Calculated properties

## vacant O site in amorphous InGaZnO4 (270 K/ps quench), 168-atom sample no. 3
HSE06 + transition-state theory with r2SCAN prefactors results
remark: a learned potential made the glass; not checked against measurements; corrected for the glass's own relaxation
E_a(D) of the defect (q = +2, 100–400 °C): 1.33 eV
log D_0 (base 10, D_0 in cm²/s) from the Arrhenius relation D = D_0 exp(-E_a/kT), q = +2, 100 to 400 °C: -1.8